{"formula": "zinc-blende ZnSe", "sg": "F-43m", "case": "chlorine-indium pair (Cl_Se–In_Zn), charge 0, atom: Cl with 3 Zn at 2.37 to 3.02 Å and 1 In at 2.94 Å, part of the defect", "xc": "PBEsol ΔSCF on r2SCAN geometries", "remark": "such values missed their lab check, which had only other elements", "Cl 2p binding energy minus that of chlorine substituting for selenium in charge state +1 [eV]": -1.06}
{"formula": "baddeleyite (zirconium oxide)", "case": "chlorine-hafnium pair (Cl_O–Hf_Zr), charge +1, on the O site with 3 Zr at 2.05 to 2.16 Å, atom: Cl with 1 Hf at 2.42 Å, 4 Zr at 2.43 to 3.30 Å and 9 O at 2.65 to 3.07 Å, part of the defect", "xc": "HSE06 ΔSCF on r2SCAN geometries", "remark": "such values missed their lab check, which had only other elements", "Cl 2p binding energy minus that of chlorine substituting for oxygen in charge state +1 [eV]": 0.03}
{"formula": "4H-SiC", "sg": "P63mc", "case": "Cl on C's site next to Ga on Si's site, 4H polytype, charge 0, on the Si site with 4 C at 1.89 to 1.90 Å and the C site with 4 Si at 1.88 to 1.90 Å, atom: Cl with 3 Si at 2.21 to 2.58 Å and 1 Ga at 2.35 Å, part of the defect", "xc": "PBEsol ΔSCF on r2SCAN geometries", "remark": "such values missed their lab check, which had only other elements", "Cl 2p binding energy minus that of chlorine substituting for carbon in charge state +3 [eV]": -1.73}